First-principles data

According to r2SCAN+U, Cu<sub>3</sub>F<sub>12</sub>Li<sub>4</sub>Sr (Im-3) has a copper site moment of 0.79 μ_B and a fluorine site moment of 0.05 μ_B.
According to r2SCAN+U+rVV10, VF4 (C2/m) has a vanadium site moment of 0.77 μ_B.
At the r2SCAN+rVV10 level, C<sub>26</sub>H<sub>24</sub>CoF<sub>2</sub>N<sub>8</sub>O<sub>10</sub> (P-1) shows a cobalt site moment of 2.58 μ_B.
At the r2SCAN+U level, CrO<sub>4</sub>Y (I4<sub>1</sub>22) shows a chromium site moment of 0.80 μ_B.
At the r²SCAN level, Ra2MgPaO6 (Fm-3m) shows a protactinium site moment of 0.04 μ_B and an oxygen site moment of 0.16 μ_B.
At the r²SCAN level, Fe<sub>6</sub>Ga<sub>6</sub>U (Immm) shows a uranium site moment of -2.31 μ_B.
At the r²SCAN level, C<sub>4</sub>Y<sub>8</sub>Zn (C2/m) shows a zinc site moment of -0.11 μ_B.
At the r²SCAN level, AgLa<sub>2</sub>OSc (P4/mmm) shows a lanthanum site moment of 0.06 μ_B and a scandium site moment of 0.16 μ_B.
At the r2SCAN+U+rVV10 level, Cl<sub>8</sub>Fe<sub>2</sub>MnRb (C2/m) shows a manganese site moment of -4.41 μ_B and an iron site moment of 3.69 μ_B.
According to r²SCAN, AmCs<sub>4</sub>O<sub>6</sub> (R-3c) has an americium site moment of 1.34 μ_B and an oxygen site moment of -0.09 μ_B.
At the r²SCAN level, Fe<sub>4</sub>TaV (F-43m) shows a tantalum site moment of -0.56 μ_B, a vanadium site moment of -1.94 μ_B and an iron site moment of 2.23 μ_B.
According to r²SCAN, LaSr<sub>4</sub>Zn<sub>5</sub> (P4/mmm) has a lanthanum site moment of 0.11 μ_B.